{"formula": "MoW3O12", "sg": "Pm, monoclinic", "xc": "HISS", "remark": "doubtful: the cell and its end members may not have kept one structure", "mixing energy relative to WO3 and MoO3 in the Pbcm structure [meV/atom]": 2.793}